| crystal | space group | system | theory | remark | magnetic moment of Fe at the site nearest the fault plane [μB] | m_Fe away from the fault (bulk-like site) [μB] |
|---|---|---|---|---|---|---|
| Ti | P63/mmc | Fe on Ti's site at the I2 stacking fault on (0001) | r²SCAN | this method probably overstates the magnetism | 2.81 | 2.90 |
| Ir | Fm-3m | Fe replacing Ir at the coherent twin interface with (111) twin plane | r²SCAN | - | 3.17 | 3.16 |